Simulation summary

At the rev-vdW-DF2//r²SCAN+rVV10 level, the reaction MeSO3H → O3SMe* + H* (by O-H scission, opening one of the surface's Si-O bonds; MeSO3H = methanesulfonic acid) on methylated amorphous SiO2 with 2.8 Si-CH3/nm² and 1.4 OH/nm² (model of SiOCH) (1.45 nm² cell) (remark: r2SCAN+rVV10 missed its lab check on barriers; one patch of a glass that a learned potential made; the slab may have a lower form) shows a surface reaction barrier starting from the adsorbed state of 1.48 eV and an ETS − E(separated reactants) of 0.56 eV.
According to rev-vdW-DF2//r²SCAN+rVV10, the etch step (*Ge)(*Si)(*SiH)SiF + HF(g) → (*Ge)(*Si)SiF2 + *SiH2 (HF breaking the Si-Si dimer bond; Ge in place of one of the site's Si neighbours) on silicon (100)-(2×1) with a single hydrogen on each dimer atom (1.18 nm² cell) (remark: r2SCAN+rVV10 missed its lab check on barriers) has an E(TS) − E(adsorbed state) of 1.41 eV, a transition-state energy vs. reactants at infinite separation of 1.07 eV and a reverse barrier of 2.50 eV.